First-principles data

Formula, Space group, System, Theory, Result
Mn-Pt compound Mn3Pt, "Pm-3m, no. 221", -, GGA-PBEsol, unit-cell edge length a 3.592 Å
In3B2As4Sb, P1, "Ge substituting for As (site 2 of 4), 1 in 16", r²SCAN, unit-cell edge length a 3.938 Å; b-axis length 5.651 Å; lattice constant c 10.79 Å; avg. dopant–NN distance (4 neighbors) 2.537 Å; atomic volume change ΔΩ/Ω0 -0.192 %
D03 Fe3Al, -, "Fe-site Nb (next to 4 Al and 4 Fe), substituted fraction x = 1/24", GGA-PBEsol, unit-cell edge length a 5.698 Å; avg. dopant–NN distance (8 neighbors) 2.564 Å; atomic volume change ΔΩ/Ω0 1.936 %
SrAlSiN3, "P21, no. 4", "N-site P (next to 1 Al and 2 Si), substituted fraction x = 1/24", r²SCAN, unit-cell edge length a 5.784 Å; b-axis length 5.231 Å; lattice constant c 5.723 Å; avg. dopant–NN distance (3 neighbors) 2.186 Å; atomic volume change ΔΩ/Ω0 3.147 %